First-principles data

transition-state theory on r²SCAN+rVV10 gives the reaction C6H18NSi2* + H2O → SiMe3(NHSiMe3) + OH* at a full inhibitor layer of hexamethyldisilazane (bound by SiMe3(NHSiMe3) → Si2C6H18N* + ½ H2; 2.0 per nm²) on clean W(110) (1.48 nm² slab cell, gas phase at 10 Pa) (remark: this method missed its lab check on layers' densities and losses; a higher saddle may lie on the way; includes a rearrangement of the surface; some of the layer's molecules broke further as it was packed; the loss may only thin the layer) a common logarithm of the net per-site reaction rate in s⁻¹ at 150 °C, competition from other reactions ignored of -0.9, a common logarithm of the net per-site reaction rate in s⁻¹ at 250 °C, competition from other reactions ignored of -0.2, a common logarithm of the net per-site reaction rate in s⁻¹ at 350 °C, competition from other reactions ignored of 0.4 and a common logarithm of the net per-site reaction rate in s⁻¹ at 450 °C, competition from other reactions ignored of 0.8.

transition-state theory on optB88-vdW//r²SCAN+rVV10 gives the reaction O-H* + Ru(PhEt)(Et-chd) → O-Ru(PhEt)(Et-chd·H)* (Ru(PhEt)(Et-chd) = (1-ethyl-1,4-cyclohexadiene)(ethylbenzene)ruthenium) at a full inhibitor layer of (dimethylamino)trimethylsilane (bound by SiMe3(NMe2) + H* → SiC3H9* + C2H7N; 2.8 per nm²), less one molecule per cell, on a-SiO2 (4.1 OH/nm²) (1.45 nm² slab cell, gas phase at 10 Pa) (remark: not checked against measurements; an unconfirmed saddle; one patch of a glass that a learned potential made; the product can fall back, so it assumes a further step that takes 1 s; the slab has a lower form; with estimated vibrations) a common logarithm of the net per-site reaction rate in s⁻¹ at 150 °C, competition from other reactions ignored of -12.1, a common logarithm of the net per-site reaction rate in s⁻¹ at 250 °C, competition from other reactions ignored of -13.0 and a common logarithm of the net per-site reaction rate in s⁻¹ at 350 °C, competition from other reactions ignored of -13.5.

transition-state theory on rev-vdW-DF2//r²SCAN+rVV10 predicts that the reaction MoO2Cl2 → MoO2Cl* + Cl* at a full inhibitor layer of acetylacetone (enol) (bound by Hacac → C5H7O2* + ½ H2; 3.4 per nm²) on clean TiN(100) (1.78 nm² slab cell, gas phase at 10 Pa) (remark: not checked against measurements; the adsorbed precursor is ionized, so this holds only at about one per cell; the product can fall back, so it assumes a further step that takes 1 s; with estimated vibrations) has a common logarithm of the net per-site reaction rate in s⁻¹ at 250 °C, competition from other reactions ignored of -9.2, a common logarithm of the net per-site reaction rate in s⁻¹ at 400 °C, competition from other reactions ignored of -10.2 and a common logarithm of the net per-site reaction rate in s⁻¹ at 550 °C, competition from other reactions ignored of -10.9.

transition-state theory on r²SCAN+rVV10 gives the reaction RuCpEt(CO)2 → RuC9H10O2* (in which the surface's Si-N bond parts; RuCpEt(CO)2 = dicarbonyl(cyclopentadienyl)(ethyl)ruthenium) at a full inhibitor layer of acetic acid (bound by AcOH + NH2* → C2H3O2* + NH3; 4.3 per nm²), less one molecule per cell, on amorphous Si3N4 with 4.3×10¹⁴ cm⁻² NH2 and 4.3×10¹⁴ cm⁻² NH (1.16 nm² slab cell, gas phase at 10 Pa) (remark: not checked against measurements; its edge-sharing tetrahedra may be unusually reactive; one patch of a glass that a learned potential made; the product can fall back, so it assumes a further step that takes 1 s; the slab has a lower form; with estimated vibrations) a common logarithm of the net per-site reaction rate in s⁻¹ at 150 °C, competition from other reactions ignored of -10.9, a common logarithm of the net per-site reaction rate in s⁻¹ at 250 °C, competition from other reactions ignored of -9.4 and a common logarithm of the net per-site reaction rate in s⁻¹ at 350 °C, competition from other reactions ignored of -9.4.

transition-state theory on r²SCAN+rVV10 predicts that the reaction [CH3O3S]* + MoCl5 → Cl* + [CH3O3S]MoCl4* at a full inhibitor layer of methanesulfonic acid (bound by MeSO3H → CH3SO3* + ½ H2; 5.9 per nm²), less one molecule per cell, on bare Mo(110) (1.54 nm² cell, gas at 10 Pa) (remark: not checked against measurements; each molecule is taken to wait as the bound ion; from a constrained structure, not a true saddle; the adsorbed precursor is ionized, so this holds only at about one per cell; the product can fall back, so it assumes a further step that takes 1 s; the reference layer relaxed to a lower form; the top may be a constrained point on the way into the layer; with estimated vibrations) has a common logarithm of the net per-site reaction rate in s⁻¹ at 250 °C, competition from other reactions ignored of -10.2, a common logarithm of the net per-site reaction rate in s⁻¹ at 400 °C, competition from other reactions ignored of -8.2 and a common logarithm of the net per-site reaction rate in s⁻¹ at 550 °C, competition from other reactions ignored of -6.9.

transition-state theory on r²SCAN+rVV10 predicts that the reaction O-H* + MoO2Cl2 → O-MoOCl2(OH)* on a-HfO2 (6.7 OH/nm²) (1.19 nm² slab cell, gas phase at 10 Pa) (remark: this method missed its lab check on sticking probabilities; a higher saddle may lie on the way; one patch of a glass that a learned potential made; the product can fall back, so it assumes a further step that takes 1 s; with estimated vibrations) has a common logarithm of the net per-site reaction rate in s⁻¹ at 150 °C, competition from other reactions ignored of -2.9, a common logarithm of the net per-site reaction rate in s⁻¹ at 250 °C, competition from other reactions ignored of -2.2, a common logarithm of the net per-site reaction rate in s⁻¹ at 350 °C, competition from other reactions ignored of -1.9 and a common logarithm of the net per-site reaction rate in s⁻¹ at 450 °C, competition from other reactions ignored of -3.0.

transition-state theory on ωB97M-V//r²SCAN+rVV10 predicts that the reaction OH* + APTES → C9H22NO3Si* + H2O (APTES = (3-aminopropyl)triethoxysilane) on a-Al2O3 (7.2 OH/nm²) (1.11 nm² slab cell, gas phase at 10 Pa) (remark: r2SCAN+rVV10 missed its lab check on sticking probabilities; a lower path may exist; crowded by its periodic images; one patch of a glass that a learned potential made; the slab has a lower form; with estimated vibrations) has a common logarithm of the net per-site reaction rate in s⁻¹ at 150 °C, competition from other reactions ignored of -7.7, a common logarithm of the net per-site reaction rate in s⁻¹ at 250 °C, competition from other reactions ignored of -4.0, a common logarithm of the net per-site reaction rate in s⁻¹ at 350 °C, competition from other reactions ignored of -1.5 and a common logarithm of the net per-site reaction rate in s⁻¹ at 450 °C, competition from other reactions ignored of -1.0.

transition-state theory on optB88-vdW//r²SCAN+rVV10 gives the reaction HfCp(NMe2)3 → C11H22HfN3* + H* (by C-H scission; HfCp(NMe2)3 = (cyclopentadienyl)tris(dimethylamido)hafnium) at a full inhibitor layer of N,N-dimethylaniline (bound by PhNMe2 → C8H10N* + ½ H2; 1.9 per nm²), less one molecule per cell, on clean Ru(0001) (1.57 nm² slab cell, gas phase at 10 Pa) (remark: not checked against measurements; assumes that the H is carried off; with estimated vibrations) a common logarithm of the net per-site reaction rate in s⁻¹ at 150 °C, competition from other reactions ignored of 4.1, a common logarithm of the net per-site reaction rate in s⁻¹ at 250 °C, competition from other reactions ignored of 4.0 and a common logarithm of the net per-site reaction rate in s⁻¹ at 350 °C, competition from other reactions ignored of 3.2.